Computed values

compound & symmetry & functional & calculated band gap [eV] \\
\hline
PdSe2Br6 & P-1 & DFT-HSE06 & 2.25 \\
LiBC4N4 & P-43m & DFT-r2SCAN & 6.50 \\